Simulation summary

ωB97M-V//ωB97X-D3(BJ) predicts that the gas-phase oxidative addition RhH(CO)3 + Cl2 → RhHCl2(CO)3 (remark: spin-contaminated) has an Eckart κ(T) for the highest transition state at T = 100 °C of 16, an Eckart κ(T) for the highest transition state at T = 200 °C of 4.3, an Eckart κ(T) for the highest transition state at T = 300 °C of 2.5 and an Eckart κ(T) for the highest transition state at T = 400 °C of 1.9.
LDA on r2SCAN+rVV10 geometries predicts that a short-circuited Pt(001)/BaTiO3(001)/Pt(001) capacitor with a tetragonal P4mm film (film of 17 cation planes ending in BaO, fcc Pt taking the film's in-plane lattice, abrupt single-domain model, one complete Ca layer replacing the outermost cations at the top interface, top interface at the tail of P) (remark: the same calculation in HSE06 missed its lab check) has an EC − EF at the interface that the polarisation points away from of 0.71 eV, an n-type Schottky barrier with polarisation pointing towards the interface of 0.85 eV, a p-type SBH (polarization away from the interface) of 1.07 eV and a Schottky barrier for holes ΦBp (P toward the contact) of 0.93 eV.
rev-vdW-DF2 gives WCl5(a) + AlH3Cl(a) → WHCl5(a) + AlH2Cl(a) on a W(110) surface (remark: this method missed its lab check; the path's real top is probably higher; only an estimate, as no saddle converged; the top lies below the separated reactants or products) a ΔE‡ from the separately adsorbed reactants of 0.83 eV.
HSE06 predicts that Sb replacing Ga (Sb_{Ga}) in luzonite Ga0.75Al0.25As (P-43m, no. 215) (ordered alloy) has a highest thermodynamically stable charge state of 2 e and a lowest stable charge state q of 0.00 e.